CaTaWC (space group P63mc) was studied in r2SCAN, where its magnetic moment per atom equals 0.28 μB/atom.
Within r2SCAN, Sr2Ru2O7 (space group Fd-3m) is found to have a magnetic moment per atom of 0.02 μB/atom.
CuCd3Os4O14 (space group C2) was studied in r2SCAN+U, where its magnetic moment per atom equals 0.00 μB/atom.
TaCo3 (space group Pmma) was studied in r2SCAN (remark: the magnetic order is undecided), where its magnetic moment per atom equals 1.16 μB/atom.
Within r2SCAN, HoTi2Al (space group Cmmm) (remark: 4f moments left out; the magnetic order is undecided) is found to have a magnetic moment per atom of 0.08 μB/atom.
Within r2SCAN+rVV10, vanadium monosulfide (space group P63/mmc) is found to have a magnetic moment per atom of 0.00 μB/atom.
Within r2SCAN, Pd8Te (space group I4/mmm) is found to have a magnetic moment per atom of 0.00 μB/atom.
La3Co14Ir (space group P-62m) was studied in r2SCAN, where its magnetic moment per atom equals 1.27 μB/atom.